Simulation summary

At the r2SCAN molecular dynamics level, the recoil ejection of HF from the surface of rearranged form of amorphous HfO2 with F, then modified (added HF: 5.0 per nm²) (kick along the outward normal to the group HF as a whole, which has 1 F-Hf bond to the surface and whose F lies 2.49 Å below the highest atom, 1.19 nm² cell at 0 K, one trajectory after a recoil of 1.587 eV) (remark: may be off, as the trajectory didn't conserve energy well; a learned potential made the glass) shows a vertical displacement of HF at 13.3 fs of 0.500 Å, a vertical displacement of HF at 28.3 fs of 1.00 Å, a vertical displacement of HF at 46.3 fs of 1.54 Å, a vertical displacement of HF at 64.3 fs of 2.01 Å, a vertical displacement of HF at 85.3 fs of 2.50 Å and a vertical displacement of HF at 109.3 fs of 3.01 Å.